Crystal, System, Theory, Remark, Result
"thermal ALD of NiAl on Al/Ni-terminated NiAl(110) from Ni(tmeda)Cl2, then Al(N(CH3)2)3, then H2", "doses: 10 Pa for 2 s then 100 Pa for 10 s then 100 Pa for 10 s, with 5 s purges, tmeda: tetramethylethylenediamine", a mean-field microkinetic model on rev-vdW-DF2 (worse than guessing on published processes), "this model missed its lab check; the model has no sink for the precursor's carbon, so any that stays limits growth; no growth of NiAl, with solid C favoured; that may be false, as this functional puts deposition too far uphill; a gap in growth may be false, as a full layer can jam in the model", net growth per cycle (GPC) of Al at 200 °C 0.00 atoms/nm²; net growth per cycle (GPC) of Ni at 200 °C 0.00 atoms/nm²
"CoAl-on-CoAl(110) atomic layer deposition (thermal, Al/Co-terminated substrate, Co(C5H7O2)3 → Al(CH3)3 → H2)", "doses: 10 Pa for 2 s then 100 Pa for 10 s then 100 Pa for 10 s, with 5 s purges, acac: acetylacetonate", a mean-field microkinetic model on RPBE//rev-vdW-DF2 (worse than guessing on published processes), "this model missed its lab check; the model has no sink for the precursor's carbon, so any that stays limits growth; the cycles deposit an excess of the co-reactant's metal, with solid C favoured", net growth per cycle (GPC) of Al at 400 °C 6.7 atoms/nm²; net growth per cycle (GPC) of Co at 400 °C 0.00 atoms/nm²
"AB-type thermal ALD process for Al3Ti on Al-terminated Al3Ti(110) (A = Ti(N(CH3)2)4, B = Al(C2H5)3)", "doses: 10 Pa for 2 s then 100 Pa for 10 s, with 5 s purges", a mean-field microkinetic model on RPBE//rev-vdW-DF2 (worse than guessing on published processes), "this model missed its lab check; the model has no sink for the precursor's carbon, so any that stays limits growth; saturation is unsure, as dense layers rebuild the surface; no growth of Al3Ti, with solid TiC favoured; that may be false, as this functional puts deposition too far uphill", net growth per cycle (GPC) of Al at 100 °C 0.00 atoms/nm²; net growth per cycle (GPC) of Ti at 100 °C 0.00 atoms/nm²
"thermal ALD of RuAl on Al-terminated RuAl(100) from Ru(C6H6)(chd), then AlCl3, then H2", "doses: 10 Pa for 2 s then 100 Pa for 10 s then 100 Pa for 10 s, with 5 s purges, chd: 1,3-cyclohexadiene", a mean-field microkinetic model on r2SCAN+rVV10//rev-vdW-DF2 (worse than guessing on published processes), "this model missed its lab check; growth from the precursor alone may be false; the model has no sink for the precursor's carbon, so any that stays limits growth; no growth of RuAl; that may be false, as this functional puts deposition too far uphill; not yet steady", net growth per cycle (GPC) of Al at 400 °C 0.022 atoms/nm²; net growth per cycle (GPC) of Ru at 400 °C 0.0050 atoms/nm²
"thermal ALD of RhAl on Al/Rh-terminated RhAl(110) from [RhCl(CO)2]2, then AlH(CH3)2", "doses: 10 Pa for 2 s then 100 Pa for 10 s, with 5 s purges", a mean-field microkinetic model on r2SCAN+rVV10//rev-vdW-DF2 (worse than guessing on published processes), "this model missed its lab check; growth from the precursor alone may be false; the model has no sink for the precursor's carbon, so any that stays limits growth; unlimited, CVD-like growth from an endless supply of gas, off the film's composition, with solid C favoured; the amount may depend on the film's assumed reach; the co-reactant alone keeps depositing its own metal", net growth per cycle (GPC) of Al at 400 °C 300 atoms/nm²; net growth per cycle (GPC) of Rh at 400 °C 84 atoms/nm²
"thermal ALD of IrAl on Al/Ir-terminated IrAl(110) from Ir(CH2CHCH2)3, then AlI3, then H2", "doses: 10 Pa for 2 s then 100 Pa for 10 s then 100 Pa for 10 s, with 5 s purges", a mean-field microkinetic model on rev-vdW-DF2 (worse than guessing on published processes), "this model missed its lab check; the model has no sink for the precursor's carbon, so any that stays limits growth; by-products leave only because the model's crowding weakens their binding; self-limited growth", net growth per cycle (GPC) of Al at 200 °C 1.4 atoms/nm²; net growth per cycle (GPC) of Ir at 200 °C 1.4 atoms/nm²; net growth per cycle (GPC) of Al at 300 °C 1.2 atoms/nm²; net growth per cycle (GPC) of Ir at 300 °C 1.2 atoms/nm²; net growth per cycle (GPC) of Al at 400 °C 0.74 atoms/nm²; net growth per cycle (GPC) of Ir at 400 °C 0.74 atoms/nm²
thermal Al3Ta ALD with the TaCl5–Al(N(CH3)2)3–H2 pulse sequence on the Al-terminated Al3Ta(110) starting surface, "doses: 10 Pa for 2 s then 100 Pa for 10 s then 100 Pa for 10 s, with 5 s purges", a mean-field microkinetic model on r2SCAN+rVV10//rev-vdW-DF2 (worse than guessing on published processes), "this model missed its lab check; saturation is unsure, as dense layers rebuild the surface; no growth of Al3Ta, with solid TaN favoured; that may be false, as this functional puts deposition too far uphill; the co-reactant alone keeps depositing its own metal", net growth per cycle (GPC) of Al at 300 °C -0.57 atoms/nm²; net growth per cycle (GPC) of Ta at 300 °C 0.00 atoms/nm²
"TiAl thermal ALD recipe (pulse 1: Ti(N(CH3)2)4, pulse 2: Al(CH3)3, pulse 3: H2, substrate: Al-terminated γ-TiAl(110))", "doses: 10 Pa for 2 s then 100 Pa for 10 s then 100 Pa for 10 s, with 5 s purges", a mean-field microkinetic model on r2SCAN+rVV10//rev-vdW-DF2 (worse than guessing on published processes), "this model missed its lab check; the model has no sink for the precursor's carbon, so any that stays limits growth; saturation is unsure, as dense layers rebuild the surface; the slab's lower magnetic state isn't used; the cycles deposit an excess of the co-reactant's metal, with solid AlN favoured; the co-reactant alone keeps depositing its own metal", net growth per cycle (GPC) of Al at 400 °C 7.0 atoms/nm²; net growth per cycle (GPC) of Ti at 400 °C 0.00 atoms/nm²
"thermal ALD of CuAl2 on Al-terminated θ-CuAl2(001) from Cu(hfac)(vtms), then AlCl3, then H2", "doses: 10 Pa for 2 s then 100 Pa for 10 s then 100 Pa for 10 s, with 5 s purges, hfac: hexafluoroacetylacetonate, vtms: vinyltrimethylsilane, SiC5H12", a mean-field microkinetic model on optB88-vdW//rev-vdW-DF2 (worse than guessing on published processes), "this model missed its lab check; the model has no sink for the precursor's carbon, so any that stays limits growth; saturation is unsure, as dense layers rebuild the surface; no growth of CuAl2; that may be false, as this functional puts deposition too far uphill", net growth per cycle (GPC) of Al at 400 °C 0.00 atoms/nm²; net growth per cycle (GPC) of Cu at 400 °C 0.00 atoms/nm²
"thermal ALD of Al3Sc on Al/Sc-terminated Al3Sc(111) from Sc(acac)3, then Al(N(CH3)2)3, then H2", "doses: 10 Pa for 2 s then 100 Pa for 10 s then 100 Pa for 10 s, with 5 s purges, acac: acetylacetonate", a mean-field microkinetic model on r2SCAN+rVV10//rev-vdW-DF2 (worse than guessing on published processes), "this model missed its lab check; the model has no sink for the precursor's carbon, so any that stays limits growth; saturation is unsure, as dense layers rebuild the surface; no growth of Al3Sc, with solid AlN favoured; that may be false, as this functional puts deposition too far uphill; not yet steady", net growth per cycle (GPC) of Al at 400 °C 0.0059 atoms/nm²; net growth per cycle (GPC) of Sc at 400 °C 0.00 atoms/nm²